Calculated properties

Q: What does GGA-PBEsol give for Ni2AsBr (space group P-4m2) (+3.6% uniaxial strain along [100], other dimensions held)?
A: The mean distance to the nearest neighbour is 2.316 Å, the shortest distance from Ni to its first shell of neighbours is 2.268 Å and the longest distance from Ni to its first shell of neighbours is 2.443 Å.

Task: estimate the GGA-PBEsol result for Pb2SeTe (space group R3m) (on the lattice of Hg2SeTe).
Answer: mean distance to the nearest neighbour 2.937 Å and mean distance from the Pb site to its 4 nearest neighbours 3.066 Å